AMSET without the carriers' screening of phonons (r2SCAN's bands fitted to HSE06's, with spin-orbit coupling) run on NaAlSn5 (P21, No. 4) finished: AMSET thermopower at 900 K for 10¹⁹ cm⁻³ hole doping = 379 μV K⁻¹, intrinsic hole–polar-phonon scattering rate at 900 K = 52.9 per ps